DFT results

- UReO6 (Pc): r2SCAN+rVV10 maximum magnetic moment on an individual atom 0.83 μB, μ0M 0.00 T, energetic preference for ferromagnetism over the lowest-lying alternative ordering -10 meV per magnetic atom
- monoclinic K3Mn5Al2Ge2O18 (P2_1): r2SCAN+rVV10 maximum magnetic moment on an individual atom 3.14 μB, μ0M 0.00 T, energetic preference for ferromagnetism over the lowest-lying alternative ordering -37 meV per magnetic atom
- NiSc2SbO6 (R-3): r2SCAN+U+rVV10 maximum magnetic moment on an individual atom 1.69 μB, μ0M 0.00 T, energetic preference for ferromagnetism over the lowest-lying alternative ordering -5 meV per magnetic atom
- orthorhombic Mg2Cr2S5 (Cmc2_1): r2SCAN+rVV10 (remark: the magnetic order is undecided) maximum magnetic moment on an individual atom 2.79 μB, μ0M 0.43 T, energetic preference for ferromagnetism over the lowest-lying alternative ordering 0.0 meV per magnetic atom